DFT results

amorphous In-Ga-Zn-O (In:Ga:Zn = 1:2:1), O atom (bonded to 2 In, 1 Ga and 1 Zn; 3.18 Å from the defect) at interstitial H (charge +1; as a hydroxyl; nearest metals Ga at 2.5 Å, In at 2.7 Å, In at 3.0 Å, Zn at 3.0 Å and Ga at 3.1 Å) by DFT-r2SCAN (remark: not checked against measurements; a learned potential made the glass; without the cell's charged background, about 0.2 eV higher per unit of positive charge; with the core hole its sign may differ) => O 1s binding energy shift in the initial-state approximation, relative to the O mean in the pristine film 0.21 eV, initial-state O 1s core-level binding energy shift relative to the same atom in the defect-free structure 0.40 eV
amorphous In-Zn oxide (In:Zn = 5:1), O atom (bonded to 2 In and 2 Zn; 3.92 Å from the defect) at an O vacancy (charge +2; the missing O was bonded to 4 In; nearest metals In at 1.8 Å, In at 2.4 Å, In at 2.9 Å, In at 3.0 Å and Zn at 3.2 Å) by DFT-r2SCAN (remark: not checked against measurements; a learned potential made the glass; without the cell's charged background, about 0.2 eV higher per unit of positive charge; with the core hole its sign may differ) => O 1s binding energy shift in the initial-state approximation, relative to the O mean in the pristine film -0.51 eV, initial-state O 1s core-level binding energy shift relative to the same atom in the defect-free structure -0.39 eV